Calculated properties

## low-density amorphous InGaZnO4 (5.53 g/cm³), Zn atom (bonded to 4 O and 1 H; to 4 O without the defect; 1.71 Å from the defect) at interstitial H (charge -1; as H on metal; nearest metals Ga at 1.6 Å, Zn at 1.7 Å, Ga at 3.1 Å, Ga at 3.1 Å and Ga at 3.1 Å)
DFT-r2SCAN results
remark: not checked against measurements; a learned potential made the glass; usually not the lowest form at this charge; without the cell's charged background, about 0.2 eV higher per unit of positive charge; with the core hole its sign may differ
initial-state ΔBE(Zn 1s) vs. the Zn mean in the defect-free film: 0.09 eV
initial-state Zn 1s core-level shift (CLS) from the same atom's binding energy in the pristine structure: -0.03 eV

## alpha-quartz silicon dioxide, hydrogen in an interstitial position, net spin 0 μB at charge +1 and 1 μB at charge 0
DD-r2SCAN + one-dimensional multiphonon theory with HSE06 coupling results
remark: one charge is never the lowest (negative U); one vibration describes it poorly; from an extrapolated curve; other routes probably dominate; such values missed their lab check badly, and real capture can be far faster
direct NMP electron capture cross section, 300 K, charge state +1: 4.6e-15 cm²

## bare CoSi2(111), ending in a Si-Co-Si trilayer, surface Co atom (bonded to 7 Si, and to C of the adsorbate; 0.4 Å below the adsorbate-free surface's top heavy atom) beside reacted acetic acid (split into C2H3O (on Co and Si) and OH (on Si)), coverage 0.91 per nm²
RPBE ΔSCF on r2SCAN+rVV10 geometries results
remark: its lab check passed, but had no case like this; other products may be lower
ΔEB(Co 2p3/2) relative to the substrate line: 0.37 eV

## amorphous HfO2 with 6.7 OH per nm², after adsorbing 5.0 HF per nm², reaction HF(g) → HF(surface, split or whole), 1.20 nm² cell
HSE06//r2SCAN+rVV10 results
remark: not checked against measurements; a rebuilt layer, which a real surface needn't reach; one patch of a glass that a learned potential made
mean reaction energy between zero coverage and this coverage: -1.19 eV
mean reaction energy between 3.3 nm⁻² and this coverage: -1.05 eV

## gas-phase reaction TaCl4(NiPr2) → TaHCl4 + iPrN=CMe2
PBE0-D3(BJ) results
remark: not checked against measurements; the saddle lies below the separated products
ΔH‡ (298 K), one step: 184.0 kJ/mol
one-step entropy change on activation at 298 K and 1 bar: -10 J/(mol K)

## gaseous CHF2, name: difluoromethyl radical
ωB97X-D3(BJ) results
harmonic wavenumber of normal mode 1 of 6 in order of increasing frequency: 552 cm-1
harmonic wavenumber of normal mode 2 of 6 in order of increasing frequency: 1006 cm-1
harmonic wavenumber of normal mode 3 of 6 in order of increasing frequency: 1193 cm-1
harmonic wavenumber of normal mode 4 of 6 in order of increasing frequency: 1206 cm-1
harmonic wavenumber of normal mode 5 of 6 in order of increasing frequency: 1343 cm-1
harmonic wavenumber of normal mode 6 of 6 in order of increasing frequency: 3139 cm-1

## gas-phase reaction TeH(NiPr2) → TeH(NHiPr) + propene
ωB97M(2)//PBE0-D3(BJ) results
remark: not checked against measurements
ΔH‡ (298 K), one step: 268.9 kJ/mol

## polar o-ZrO2 with 12.5% of the cations replaced by Ti, (111) film at -2% biaxial strain, one quasi-random Zr28Ti4O64 cell, single domain, axis 1 the long one and 3 along the polarization as counted from fluorite
r2SCAN+rVV10 results
piezoelectric tensor component e33 at fixed internal coordinates: 0.68 C/m2
e33 (internal-strain contribution): -3.11 C/m2
clamped-ion elastic stiffness constant c33: 442 GPa

## adsorbate-free Si(001)-2×1 with SB steps in the rebonded configuration, reaction NH3(g) → NH2* + H* (dissociative adsorption) at two neighbouring rebonded atoms at a step's foot (bare Si and bare Si), 4.73 nm² cell
rev-vdW-DF2//r2SCAN+rVV10 results
remark: r2SCAN+rVV10 missed its lab check on barriers; its electronic state is in doubt; other bonds change too; the steps were kept buckled, though a level form with spins is lower in some methods
barrier height referenced to the adsorbed state: 0.68 eV
energy of the transition state above the separated reactants: -0.82 eV
barrier for the reverse reaction: 1.43 eV

## the reaction MoOF4* + BH2* → MoOF3* + BH2F* on Mo(110)
RPBE//rev-vdW-DF2 results
reaction barrier referenced to the separately adsorbed reactants: 0.80 eV

## theta-TaN (P-6m2), Pd on Ta's site
RPBE results
remark: not checked against measurements
lowest principal value of the force dipole tensor (positive when it dilates the crystal): -3.5 eV
P2, elastic dipole tensor eigenvalue with P1 ≤ P2 ≤ P3 (positive for expansion): 5.8 eV
highest principal component of the elastic dipole tensor, P_max (positive for expansion of the host): 5.8 eV

## a single Ag adatom at a B step (with a triangular microfacet) of Cu(111)
transition-state theory on r2SCAN+rVV10 results
remark: this method missed its lab check on barriers; the prefactor is assumed, and may be tenfold off
rate constant k(25 °C) per path for descent of the step by the exchange mechanism: 1.4e+07 s⁻¹
rate constant k(100 °C) per path for descent of the step by the exchange mechanism: 1.4e+08 s⁻¹
rate constant k(250 °C) per path for descent of the step by the exchange mechanism: 1.9e+09 s⁻¹
rate constant k(400 °C) per path for descent of the step by the exchange mechanism: 7.9e+09 s⁻¹

## gas-phase reaction Zr(OMe)4(OH2) → Zr(OMe)4 + H2O
r2SCAN-D4//PBE0-D3(BJ) results
remark: not checked against measurements
DH_298 (bond dissociation enthalpy): 43.6 kJ/mol

## CHF3 adsorbed on amorphous Al2O3 with 7.2 OH per nm², coverage 0.90 per nm², intact
HSE06-D3//r2SCAN+rVV10 results
remark: not checked against measurements; one small patch, and a learned potential made the glass; the surface is metastable, as it has a lower form
adsorption energy, defined as E(adsorbate/surface) − E(surface) − E(free adsorbate): -0.40 eV

## sphalerite-type Al0.75Sc0.25N with 4.17% Mg occupancy of the cation sites and 4.17% O occupancy of the anion sites, stress-free, one quasi-random Al34Sc12Mg2N46O2 cell
r2SCAN+rVV10 results
remark: not checked against measurements
lattice parameter a: 4.499 angstrom

## interstitial O at the Σ5 (310)[001] symmetric tilt grain boundary in CsCl-type RuAl, 1.18 solute atoms per nm²
PBEsol + Landauer transport results
remark: the same calculation in r2SCAN missed its lab check on pure metals' clean boundaries
RA_doped − RA_clean: 0.24 fΩ m²
area-normalized resistance: 2.47 fΩ m²
1 − T̄ (T̄ = mean electron transmission probability): 76.4 %
areal Landauer conductance: 0.3089 ×10¹⁵ S/m²